{"formula": "Nb4VZn", "sg": "Amm2", "xc": "LDA", "remark": "doubtful: it includes the strain energy of another functional's geometry", "energy relative to the composition-weighted average of V5Zn and Nb5Zn in their Cmmm forms [meV atom⁻¹]": 29.21}
{"formula": "Nb2V3Zn", "sg": "Amm2", "xc": "OFR2", "remark": "doubtful: it includes the strain energy of another functional's geometry", "energy relative to the composition-weighted average of V5Zn and Nb5Zn in their Cmmm forms [meV atom⁻¹]": 44.04}
{"formula": "Nb3V2Zn", "sg": "Cmmm", "xc": "SCAN", "remark": "doubtful: it includes the strain energy of another functional's geometry", "energy relative to the composition-weighted average of V5Zn and Nb5Zn in their Cmmm forms [meV atom⁻¹]": 28.55}